Simulation summary

1. rhombohedral AsI$_{3}$ (space group R$\bar{3}$, No. 148), calculated at 300 K: r²SCAN+rVV10 phonon frequency at which cumulative κ$_{lat}$ reaches 50% of the total 25 cm⁻¹, phonon frequency at which cumulative κ$_{lat}$ reaches 90% of the total 165 cm⁻¹